Computed values

CdZnSeTe (Pmm2), -2.4% biaxial strain in the (100) plane / DFT-r2SCAN (remark: without LO-TO splitting) / maximum zone-center phonon frequency (no LO-TO splitting) 193 cm^-1
hexagonal molybdenum zirconium selenide (MoZrSe₄) (No. 187) / GFN1-xTB (tight binding) (remark: doubtful: it relaxed to a cell whose proportions differ from the given one's by over 8%; without LO-TO splitting) / maximum zone-center phonon frequency (no LO-TO splitting) 267 cm^-1